According to OFR2, VSb3Rh12 in Im-3m (remark: doubtful: it includes the strain energy of another functional's geometry) has a mixing enthalpy with respect to Pm-3m VRh3 and Pm-3m SbRh3 of 0.803 meV atom⁻¹. According to OFR2, VSbRh6 in P4/mmm (remark: doubtful: it includes the strain energy of another functional's geometry) has a mixing enthalpy with respect to Pm-3m VRh3 and Pm-3m SbRh3 of 3.060 meV atom⁻¹.